DFT results

Formula & Case & Method & Remark & Result \\
\hline
elementary step CH$_{3}$C(CH$_{3}$)CH$_{3}$* + * → CH$_{3}$C(CH$_{2}$)CH$_{3}$* + H* on NiAl(100) with Al termination & - & rev-vdW-DF2 & - & carbon-hydrogen distance in the activated complex (bond being broken) 1.57 angstrom; ν$_{imag}$ of the transition state (magnitude, slab frozen) 1296 1/cm; total net Bader charge of the adsorbed species in the TS geometry -1.47 e; ZPE difference between transition state and initial state -0.19 eV \\
a shorted capacitor of wurtzite Al0.67Sc0.33N (0001) between Mo(110) electrodes & 8 cation planes thick, ordered alloy with zigzag chains of the rarer cation, bcc Mo strained to fit the film, single domain, with Mg in place of all the outermost cations at its top interface, polarized toward the top interface, at the interface that the polarization points toward & r²SCAN+rVV10 & not checked against measurements; an interface reacted; the film reconstructed here & interfacial N–Mo contact density (N in the film, Mo in the electrode) 14.5 per nm²; closest N(film)···Mo(electrode) contact 2.04 angstrom; average N–Mo contact length (N in the film, Mo in the electrode) 2.16 angstrom; interfacial Mg–Mo contact density (Mg in the film, Mo in the electrode) 33.8 per nm²; closest Mg(film)···Mo(electrode) contact 2.71 angstrom; average Mg–Mo contact length (Mg in the film, Mo in the electrode) 3.18 angstrom \\